Task: estimate the B2GP-PLYP-D3(BJ)//ωB97X-D3(BJ) result for gaseous HfCl4(NMe3) (name: tetrachloro(trimethylamine)hafnium) (remark: not checked against measurements).
Answer: vertical ionization energy 10.68 eV, first adiabatic ionization energy (cation fragmented but still loosely held together) 8.59 eV, vertical EA 0.15 eV, adiabatic electron affinity EA_ad 0.52 eV and vertical detachment energy (VDE) of the anion 1.29 eV

Task: estimate the transition-state theory on rev-vdW-DF2//r²SCAN+rVV10 result for WCl5 adsorbed on a full inhibitor layer of (dimethylamino)trimethylsilane (bound by SiMe3(NMe2) → SiC5H14N* + ½ H2; 2.0 per nm²) on clean W(110) surface (1.48 nm² slab cell, gas phase at 10 Pa) (remark: not checked against measurements; the inhibitors move aside, over an unknown barrier; with estimated vibrations).
Answer: log10(equilibrium coverage) of the molecularly adsorbed species at 400 °C, as a fraction of sites and with reactions neglected 0.0

Task: estimate the scalar-relativistic r²SCAN result for a two-atom system of uncharged Li and Cr in free space (lowest electronic state found, interaction energy divided by the bare nuclear Coulomb repulsion) (remark: not checked against measurements).
Answer: Coulomb screening function at an internuclear distance of 1.3 Å 0.00745, Coulomb screening function at an internuclear distance of 1.4 Å 0.00567, Coulomb screening function at an internuclear distance of 1.5 Å 0.00428, Coulomb screening function at an internuclear distance of 1.6 Å 0.00313, Coulomb screening function at an internuclear distance of 1.8 Å 0.00133 and Coulomb screening function at an internuclear distance of 2 Å 2.86e-05

Q: What does DFT-r2SCAN give for a Zn atom (bonded to 4 O; 3.38 Å from the defect) at interstitial H (charge -1; as a hydroxyl; nearest metals Ga at 2.4 Å, In at 2.7 Å, In at 2.8 Å, Ga at 3.1 Å and Zn at 3.4 Å) in a-InGaZnO (In:Ga:Zn = 1:3:2) (remark: such values missed their lab check; a learned potential made the glass; metals trap two of the electrons, and in HSE06 such forms are almost never as stable as charge +1)?
A: The C_Q(⁶⁷Zn) is 40.5 MHz and the quadrupolar asymmetry is 0.60.

Task: estimate the PBE0-D3(BJ) result for gaseous AsCl2(OiPr).
Answer: As-Cl bond length (central atom to ligand) 2.196 Å, As-O bond length (central atom to ligand) 1.736 Å, IAO atomic charge at the As center 0.98 e and net atomic charge of the central arsenic atom by Bader partitioning 1.56 e

Q: What does LAK on r²SCAN geometries give for an O atom (bonded to 2 In and 2 Zn; 3.13 Å from the defect) at interstitial H (charge -1; as H on metal; nearest metals In at 1.8 Å, In at 2.8 Å, Ga at 3.0 Å, Zn at 3.2 Å and In at 3.3 Å) in amorphous InGaZnO4 of low density (5.24 g/cm³) (remark: such values missed their lab check; a learned potential made the glass; usually not the lowest form at this charge; includes a lasting rearrangement of the glass)?
A: The C_Q(¹⁷O) is 5.13 MHz.

Task: estimate the DFT-HSE06 result for the Ge-vacancy pair (Ge_Ga–V_Ga) in GaN (charge -1, spin 1/2, about Cs symmetry, nucleus: Ga with 4 N at 1.95 to 1.96 Å, 2.94 Å from the atom with the most spin).
Answer: ⁶⁹Ga quadrupole coupling constant 4.19 MHz, η_EFG 0.13, Voronoi atomic spin population ρ -0.002 electrons, s-orbital spin population in the atom's PAW sphere -0.001 electrons and p-projected spin magnetization within the atom's PAW sphere -0.003 electrons

Q: What does r²SCAN+rVV10 give for the tetragonal P42/nmc phase of Hf₀.₅Zr₀.₅O₂ with 3.12% of the O sublattice left vacant without charge compensation (+2% biaxial strain relative to the polar phase's (111) plane, lowest-energy orientation for this phase, one Hf₁₆Zr₁₆O₆₂ SQS cell) (remark: the tetragonal cell is distorted, and is tetragonal only on average)?
A: The Q_Bader(Hf), mean is 2.73 e, the Q_Bader(Zr), mean is 2.55 e and the Q_Bader(O), mean is -1.36 e.

Q: What does PBEsol on r²SCAN geometries give for Hf diffusion by exchange with a vacancy in Al₂Cu (space group No. 140) (substitutional on the Al site, paired with V_Al) (remark: not checked against measurements)?
A: The E_b(solute–vacancy), with E_b > 0 for attraction is 1.11 eV.

Q: What does RPBE on rescaled r²SCAN geometries give for Ir (space group No. 225) (remark: not checked against measurements)?
A: The bulk ballistic G/A along [1-10] (T = 300 K) is 1.99 ×10¹⁵ S/m².

Task: estimate the RPBE//r²SCAN+rVV10 result for the etch step *Hf + *OH + HCl(g) → *Hf-Cl + H2O(g) (HCl turning OH into H2O) on hydroxyl-terminated m-HfO₂(-111) with 2.3 terminal and 2.3 bridging OH groups per nm² (1.31 nm^2 surface supercell) (remark: not checked against measurements; a barrierless path may exist; a lower path may exist).
Answer: activation barrier relative to the adsorbed state 0.11 eV and transition-state energy vs. reactants at infinite separation 0.12 eV

Q: What does rev-vdW-DF2 give for adsorbed CH₃NC(CH₃)NCH₂ on Al/Sc-terminated Al₃Sc(111) (remark: this method missed its lab check on binding energies)?
A: The harmonic Gibbs free energy of adsorption at 10 Pa and 200 °C is -1.63 eV, the harmonic Gibbs free energy of adsorption at 10 Pa and 300 °C is -1.33 eV and the harmonic Gibbs free energy of adsorption at 10 Pa and 400 °C is -1.04 eV.

Task: estimate the harmonic transition-state theory on RPBE//rev-vdW-DF2 result for the elementary reaction SiH₂N(CH₃)₂* → N(CH₃)₂* + SiH₂* on the Sc–Si termination of ScSi(010) (indices for a cell with c < a < b) (remark: the program warned about an electronic state; no saddle, as the path falls straight to the products).
Answer: log10 of the forward rate constant in s⁻¹ at 200 °C 9.8, log10 of the forward rate constant in s⁻¹ at 300 °C 10.3, log10 of the forward rate constant in s⁻¹ at 400 °C 10.7 and log10(k_rev/s⁻¹) at 300 °C, per site at unit coverages 7.7

Q: What does ωB97X-D3(BJ) give for gaseous GaMe2(OH)⁻ (doublet, anion of: hydroxodimethylgallium) (remark: the ion is at best metastable)?
A: The maximum Hirshfeld spin population on a single CH3 ligand is 0.12 and the Hirshfeld ρ_s(OH ligand) is 0.07.

Task: estimate the PBE0-D3(BJ)//ωB97X-D3(BJ) result for AlH(NH₃)⁺ formation from gas-phase AlH₂(NH₃) (e⁻ + AlH₂(NH₃) → AlH(NH₃)⁺ + H + 2e⁻) (remark: not checked against measurements).
Answer: thermodynamic threshold (T = 0 K) 8.97 eV

Task: estimate the harmonic transition-state theory on r²SCAN+rVV10//rev-vdW-DF2 result for *CH₃C(O)₂CHC(C)O → *CH₃C(O)₂CC(C)O + *H over Mo(110) (remark: the same calculation in rev-vdW-DF2 missed its lab check on barriers).
Answer: log10 of the forward rate constant in s⁻¹ at 200 °C 0.4, log10 of the forward rate constant in s⁻¹ at 300 °C 2.6, log10 of the forward rate constant in s⁻¹ at 400 °C 4.2 and log10(k_rev/s⁻¹) at 300 °C, per site at unit coverages 3.2

Task: estimate the r²SCAN+rVV10 result for the reaction GeH4(g) → GeH3* + H* (dissociative adsorption) at the two atoms of one dimer (bare Ge and bare Ge) on clean Ge(001)-2×1 (2.56 nm² cell) (remark: this method missed its lab check on barriers).
Answer: activation barrier relative to the adsorbed state 0.62 eV, saddle-point energy relative to the separated reactants 0.22 eV, reverse activation barrier E_a(rev) 1.85 eV and max(E_j − E_i) over all states i and later states j of the reaction path 0.62 eV

Task: estimate the DFT-HSE06 result for a Ru interstitial defect in alpha-Al₂O₃ (space group No. 167) (spin magnetic moments of 2 and 1 μB in charge states 0 and -1, respectively) (remark: the spin is unsure; a lower electronic state was found; one charge is never the lowest (negative U); one vibration describes it poorly; from an extrapolated curve; such values missed their lab check).
Answer: Huang–Rhys factor on the q = -1 potential energy surface, starting from the q = 0 structure 110

Q: What does CCSD(T)//ωB97X-D3(BJ) give for ion-pair production in the gas phase (e + BF(OH)₂ → BF(OH)⁺ + OH⁻ + e) (remark: not checked against measurements)?
A: The thermodynamic threshold (T = 0 K) is 12.20 eV.

Task: estimate the rev-vdW-DF2 result for dissociation of adsorbed SiBr₃CH₃ into SiBr₂CH₃* and Br* on Si-terminated t-MoSi₂(112) (tetragonal).
Answer: Si-Br bond length in the transition state (breaking bond) 2.36 Å, TS imaginary mode frequency with a frozen slab (absolute value) 50 cm-1, net Bader charge of the adsorbate at the transition state -0.30 e and zero-point energy correction to the forward activation energy -0.03 eV

Task: estimate the PBEsol ΔSCF on r²SCAN+rVV10 geometries result for a C atom (bonded to 2 H, C and I) of intact adsorbed EtI on clean Cu(111) surface (surface coverage 1.14 nm⁻²) (remark: its lab check passed, but had no case like this).
Answer: C 1s BE (vs. E_F, one-point calibration to experiment) 284.39 eV

Q: What does CCSD(T)//ωB97X-D3(BJ) give for the gas-phase dissociation GeCl(OH) → GeCl + OH (remark: not checked against measurements)?
A: The bond cleavage energy at 0 K is 4.48 eV.

Task: estimate the ωB97M-V result for the gas-phase reaction La(NEtMe)3 + H2O → La(NEtMe)2(OH) + HNEtMe (remark: not checked against measurements; the saddle lies below the separated products; the reactants first form a complex; the barrier from the reactants' complex may be much higher).
Answer: single-step enthalpy of the transition state relative to separated reactants at 298 K -81.0 kJ/mol, activation Gibbs energy ΔG‡ at 298 K and 1 bar for a single step, with separated reactants as the zero of energy -37 kJ/mol, activation Gibbs energy ΔG‡ at 500 K and 1 bar for a single step, with separated reactants as the zero of energy -5 kJ/mol, activation Gibbs energy ΔG‡ at 700 K and 1 bar for a single step, with separated reactants as the zero of energy 26 kJ/mol and entropy change from separated reactants to the transition state of one step (298 K, 1 bar) -148 J/(mol K)

Q: What does r²SCAN + T-matrix and Boltzmann transport give for C on O's site in bixbyite In2O3 (space group Ia-3) (charge +4, C relaxed off the site, like an interstitial beside a vacancy, no free-carrier scattering, 1e20 defects/cm³) (remark: this method missed its lab check on dopants that give free carriers; the change in the bonds probably reaches beyond the atoms calculated; rough, as an atom is too loosely held to be harmonic)?
A: The mean rate of pure mass-difference scattering of phonons by defects at 0.5 THz is 1.9e-05 ns⁻¹, the mean rate of pure mass-difference scattering of phonons by defects at 1 THz is 0.00028 ns⁻¹, the mean rate of pure mass-difference scattering of phonons by defects at 1.5 THz is 0.0014 ns⁻¹, the mean rate of pure mass-difference scattering of phonons by defects at 2 THz is 0.0041 ns⁻¹, the mean rate of pure mass-difference scattering of phonons by defects at 3 THz is 0.015 ns⁻¹ and the mean rate of pure mass-difference scattering of phonons by defects at 4 THz is 0.018 ns⁻¹.

Task: estimate the PBE0-D3(BJ)//ωB97X-D3(BJ) result for Br⁺ fragment ion production via e⁻ + SiH₂Br₂ → SiH₂Br + Br⁺ + 2e⁻ in the gas phase (remark: not checked against measurements).
Answer: thermodynamic threshold (T = 0 K) 15.61 eV

Task: estimate the harmonic transition-state theory on optB88-vdW//rev-vdW-DF2 result for *CH₂CH → *CH₂C + *H over Co(0001) (remark: the same calculation in rev-vdW-DF2 missed its lab check on barriers).
Answer: log10 of the forward rate constant in s⁻¹ at 200 °C 11.2, log10 of the forward rate constant in s⁻¹ at 300 °C 11.6, log10 of the forward rate constant in s⁻¹ at 400 °C 11.8 and log10(k_rev/s⁻¹) at 300 °C, per site at unit coverages 8.4

Q: What does DFT-r2SCAN give for C on the Si site at the coincidence interface between tetragonal MoSi₂(110) and Ti-terminated TiN(111) (on the most open Si position, 1 solute per 0.71 nm², 4:9 surface-cell ratio, 0.1° in-plane rotation, TiN under 0.9% and 0.6% strain) (remark: not checked against measurements; an idealized interface, with no sites tried inside the TiN; the solute relaxes over 1 Å off that site)?
A: The energy change on moving the solute from a substitutional site in bulk MoSi₂ to the segregation site is -1.44 eV.

Q: What does transition-state theory on r²SCAN+rVV10 (no better than guessing on published processes) give for the initial uptake of tetrakis(dimethylamido)hafnium after the inhibitor (dimethylamino)trimethylsilane (100 Pa; a full layer wherever it stays) on bare TiN(100) versus amorphous HfO₂ with 6.7 OH per nm² (precursor pressure at the surface 10 Pa) (remark: this method missed its lab check on sticking probabilities; first steps on ideal surfaces, not a film's selectivity; one patch of a glass that a learned potential made; the limits are for a further step that takes 1 s or no time; this approach missed its lab check on selectivity; uptake on HfO2 is rough; uptake on TiN(100) may be too high)?
A: The lower limit of the base-10 logarithm of the rate of uptake on TiN(100) relative to that on HfO₂ at 150 °C is 4.8, the lower limit of the base-10 logarithm of the rate of uptake on TiN(100) relative to that on HfO₂ at 250 °C is 6.0, the upper-bound log10 uptake-rate ratio TiN(100)/HfO₂ at 150 °C is 17.7 and the upper-bound log10 uptake-rate ratio TiN(100)/HfO₂ at 250 °C is 16.7.

Task: estimate the ωB97M-V//ωB97X-D3(BJ) result for the gas-phase dissociation In(EtCp)Me2⁻ (rearranged) → In(EtCp)Me + CH3⁻ (remark: not checked against measurements).
Answer: ΔE of dissociation at 0 K 3.03 eV

Task: estimate the DFT-r2SCAN result for substitutional Cl on the O site in amorphous In-Ga-O (In:Ga = 2:1) (fourfold O site in the pristine host with Ga at 1.90 Å and In at 2.14, 2.20 and 2.43 Å, E_F = E_C, ½Cl₂ and ½O₂ as references) (remark: a learned potential made the glass; not checked against measurements; one site in one model).
Answer: E_form, charge state +1 2.14 eV

Q: What does DFT-PBEsol give for interstitial H at the coincidence interface of B20 CoSi(001) with Ru(0001) (one impurity atom per 0.96 nm², near-coincidence match of 5:15 surface cells, in-plane rotation 11.6°, misfit accommodated by straining the ruthenium 2.5% and -1.4%) (remark: not checked against measurements; an idealized interface, with no sites tried inside the Ru; the interface was relaxed in a higher electronic state)?
A: The ΔE_seg for the preferred segregation site, vs an interstitial site in bulk CoSi (<0 = bound) is -0.71 eV.

Q: What does scalar-relativistic ωB97M-V give for a two-atom system of uncharged Cu and Os in free space (lowest-lying state found, classical elastic scattering, repulsive part of the interaction, vs. relative kinetic energy) (remark: not checked against measurements)?
A: The transport cross section at 100 eV is 4.23 Å², the transport cross section at 300 eV is 2.75 Å², the transport cross section at 1000 eV is 1.60 Å² and the transport cross section at 3000 eV is 0.908 Å².